Within r2SCAN meta-GGA, BaNd2Ir2H12Te (#11) is found to have a shear modulus of 33 GPa and a Young's modulus of 82 GPa.
TaNi2Ru (#123) was studied in DFT (PBEsol), where its shear modulus equals 124 GPa and its Young's modulus equals 322 GPa.
ThCo4Pb (#119) was studied in r2SCAN meta-GGA, where its shear modulus equals 37 GPa and its Young's modulus equals 99 GPa.
ordered Cd0.75Zn0.25P2 (#4) was studied in r2SCAN meta-GGA, where its shear modulus equals 33 GPa and its Young's modulus equals 85 GPa.